Calculated properties

Calculations on Tl<sub>2</sub>Cu<sub>2</sub>S<sub>3</sub> (Pnma, orthorhombic) with DFT-r2SCAN yield an electron mass (along b) of 0.44 m_e, an electron mass (along a) of 0.64 m_e and an electron mass (along c) of 0.68 m_e.